First-principles data

crystal, symmetry, system, method, remark, result
monoclinic Na₂NiZnO₄, P2/m, "+2.4% uniaxial strain along [100], other dimensions held", DFT-HSE06, doubtful, computed band gap 1.14 eV
BiSb3In4O12, Pm, -, r2SCAN+D4, -, mean electronic relative permittivity 5.475; long-wavelength refractive index (mean over directions) 2.340
monoclinic FeGa₂S₄ (iron thiogallate), C2/m, -, rVV10, -, highest zone-centre vibration of the computed cell 415.6 cm⁻¹
triclinic RbLi₂InBr₅Cl, P1, at 4 GPa, r2SCAN+rVV10, -, computed smallest direct gap 3.717 eV
trigonal Hf₂S₂SeTe, P3m1, -, rVV10, -, elastic constant C33 41.33 GPa; elastic constant C44 10.05 GPa; Poisson's ratio (Hill average) 0.246
TaRh2Al3, P4/mmm, -, r2SCAN+rVV10+SOC, -, volume 14.2 Å³ per atom
tetragonal ZnCd₂HgS₄, P4̄2m, -, DFT-PBEsol, -, lowest optical phonon at the zone centre (negative if imaginary) 37.62 cm⁻¹
trigonal SrRu₂O₆, P3̄1m, -3% biaxial strain in the (0001) plane, DFT-PBEsol, -, lowest optical phonon at the zone centre (negative if imaginary) 111.8 cm⁻¹
trigonal Au₂Al₃, P3̄m1, -, DFT-r2SCAN, -, "density of states within about 0.2 eV of the Fermi level 0.259 states/eV per atom; Drude plasma energy (mean over directions) 6.841 eV; Drude plasma energy (in the basal plane) 7.107 eV; Drude plasma energy (along c) 6.275 eV; resistivity times mean free path, ρλ (mean over directions) 11.80 10⁻¹⁶ Ω m²; resistivity times mean free path, ρλ (in the basal plane) 11.10 10⁻¹⁶ Ω m²"
orthorhombic NbCrCo, Imma, -, DFT-r2SCAN, -, longest distance from Cr to its first shell of neighbours 2.403 Å
hexagonal Ni₃In₂Ge, P6/mmm, -, RPA@r2SCAN, -, formation energy -0.15 eV per atom
rhombohedral GaAlAsSb, R3m, +1.5% shear strain between [11-20] and [0001], DFT-PBEsol, -, lowest optical phonon at the zone centre (negative if imaginary) 38.34 cm⁻¹